Computed values

With mTASK, we obtain for tetragonal GaOsTl (I4mm) an average DOS within approximately ±0.2 eV of the Fermi level of 0.171 states/eV per atom and an average vF of 5.352 10⁵ m/s. Calculations on tetragonal Cu2PdZn (P4/mmm) with SOGGA yield an average DOS within approximately ±0.4 eV of the Fermi level of 0.229 states/eV per atom and a maximum phonon frequency at Γ (simulation cell) of 259.5 cm^-1. In experiments on ZnAs2 (monoclinic, P21/c), the density is 4.94 g/cm³. With r²SCAN, we obtain for ZnAs2 (I4122) a mass per unit volume of 5.549 g/cm^3, a nearest-neighbor distance averaged over all atoms of 2.473 angstrom, an a of 7.653 angstrom, a unit cell dimension c of 4.399 angstrom and an average Zn-site bond length (4 nearest neighbors) of 2.554 angstrom. Calculations on rhombohedral C2Nb2V (R-3m) with GGA-PBEsol (remark: without LO-TO splitting) yield a maximum zone-center phonon frequency (no LO-TO splitting) of 665 cm^-1. Calculations on trigonal Al2BaGe2O8 (P-3) with GGA-PBEsol yield an effective mass of electrons of 0.45 m_0. With DD-RSH-CAM, we obtain for monoclinic Ge3O4 (P2_1/c) (+0.75% axial strain in the [001] direction) a computed lowest direct bandgap of 3.977 eV. With GGA-PBEsol, we obtain for hexagonal Au2HgScSi2 (P-6m2) a computed Eg of 0.00 eV. Calculations on Cd4ZnS3Te2 (R3m) with TASK yield a computed lowest direct bandgap of 1.081 eV. With GGA-PBEsol, we obtain for Nb2MoAlC2 (P63mc) an average DOS within approximately ±0.4 eV of the Fermi level of 0.401 states/eV per atom, a VRH shear modulus G of 143.3 GPa, a Young's modulus (Voigt–Reuss–Hill average) of 354.8 GPa, a stiffness matrix element C11 of 417.5 GPa, a stiffness matrix element C12 of 145.5 GPa and a stiffness matrix element C13 of 134.6 GPa. Calculations on rhombohedral AlCuMo3Nb3 (R3) with MACE-MPA-0 (machine-learned potential) yield a softest optical mode frequency at q = 0 (negative if unstable) of 106.8 cm^-1. With rVV10, we obtain for Rb2PbSe2O8 (R-3m) a reciprocal of the direction-averaged inverse hole effective mass of 2.833 m_0. With HSE06, we obtain for Ta2WCO2 (Amm2) a computed Eg of 0.00 eV.